monoclinic HfO2 [P21/c], Au on Hf's site, net spin 1 μB at charge -2 and 0 μB at charge -3 / DD-r2SCAN (remark: it has rearranged away from the named sites; one vibration describes it poorly; such values missed their lab check) / Huang Rhys factor (charge -2, from the geometry of charge -3): 100 / effective phonon energy (charge -2, along the -2/-3 configuration coordinate): 20 meV / Huang Rhys factor (charge -3, from the geometry of charge -2): 83 / effective phonon energy (charge -3, along the -2/-3 configuration coordinate): 17 meV / emission width at 0 K (electron capture at charge -2): 0.38 eV